ZrO2 (Pca21), polar orthorhombic structure, axes b < c < a, in tension along [100], other stresses relaxed by r²SCAN => interatomic distance of the most elongated Zr-O neighbor pair at 0% strain in tension 2.267 angstrom, interatomic distance of the most elongated Zr-O neighbor pair at 1% strain in tension 2.292 angstrom, interatomic distance of the most elongated Zr-O neighbor pair at 2.5% strain in tension 2.340 angstrom, interatomic distance of the most elongated Zr-O neighbor pair at 3.8% strain in tension 2.395 angstrom, interatomic distance of the most elongated Zr-O neighbor pair at 4.4% strain in tension 2.434 angstrom, interatomic distance of the most elongated Zr-O neighbor pair at 5% strain in tension 2.483 angstrom